Simulation summary

Q: What does r2SCAN+rVV10 give for the reaction Si-O + H2O → Si-OH + H-O of one molecule with one Si-O bond in 7 at.% F-doped silica glass (SiOF) modeled as Si36F8O68 (a single typical 1.63 Å bond between the attacked Si (bound to 4 O) and the leaving O (bound to 2 Si, bond angle 130°)) (remark: the glass is a bond-switching model)?
A: The zero-point contribution to the precursor-state energy (referenced to the gas-phase molecule and pristine glass) is 0.14 eV, the ZPE correction to the barrier measured from the separated reactants (free gas and empty glass) is 0.01 eV and the ZPVE contribution to the reaction energy ΔEr (w.r.t. the gas-phase reactant and guest-free glass) is 0.12 eV.